Calculated properties

MgMnPd14 (space group P4/mmm), neutral Pd vacancy (site 4 of 5), 32-atom cell, from the pure elements | MACE-MPA-0 (machine-learned potential) | defect formation enthalpy ΔH_f: 1.32 eV